First-principles data

Q: What does HSE06 give for PbAl2ZrO6 in Amm2?
A: The optical absorption threshold at 10 per micron is 5.478 eV, the 589 nm reflectivity is 11.96 %, the n at 589 nm is 2.057, the imaginary part of the refractive index at 589 nm is 0.000, the n at 193 nm is 2.510 and the imaginary part of the refractive index at 193 nm is 0.715.

Task: estimate the PBEsol result for Fe₂PtAu₃Ir₂ in #47 (+1.6% biaxial strain in the (010) plane).
Answer: D(E) averaged from about 0.2 eV below to about 0.2 eV above EF 1.024 states/eV per atom, spin polarization near EF -48.71 %, largest local magnetic moment (spin contribution) 3.159 Bohr magnetons, strain energy per atom 5.236 meV atom⁻¹ and ⟨σ∥⟩ (tension positive) 3.406 GPa